Simulation summary

crystal & space group & theory & remark & formation energy [eV atom⁻¹] & measured \\
\hline
Ba2SnPbO6 & P4/mmm, tetragonal & PBEsol & - & -1.98 & - \\
PtPd2NiSi4 & Pm, monoclinic & PBEsol & - & -0.63 & - \\
InBPSb & Pmm2 & PBE+D2 & doubtful: it includes the strain energy of another functional's geometry & 0.28 & - \\
Zr3Ti2Si3 & P6_3/mcm, hexagonal & PBE & - & -0.86 & - \\
FeCr2CSn & P4/mmm, tetragonal & revPBE & doubtful: it includes the strain energy of another functional's geometry & 0.10 & - \\
TiSiC2 & P-4m2, tetragonal & r2SCAN & - & -0.19 & - \\
ordered SnHf0.5Ti0.5O3 & Amm2, orthorhombic & LAK & - & -2.67 & - \\
Ba3In2O6 & I4/mmm, tetragonal & MACE-MPA-0 (machine-learned potential) & - & -2.27 & - \\
K2PbTiO4 & I-4m2 & MACE-MPA-0 (machine-learned potential) & - & -1.76 & - \\
tetragonal perovskite strontium stannate & - & r²SCAN+D3(BJ) & doubtful: it includes the strain energy of another functional's geometry & -2.58 & - \\
L12 MgAg3 & - & PBE & - & -0.17 & - \\
zincblende titanium mononitride & - & WC & - & -1.58 & TiN (osbornite, Fm-3m): formation enthalpy -337.6 kJ/mol, or -1.749 eV/atom (298 K) \\